Simulation summary

PdCr2Se4 (Fd-3m)
functional: r2SCAN
net magnetization: 0.41 T
P(EF): 24 %

PbInPuCl6 (P-31c)
functional: r²SCAN+rVV10
net magnetization: 0.20 T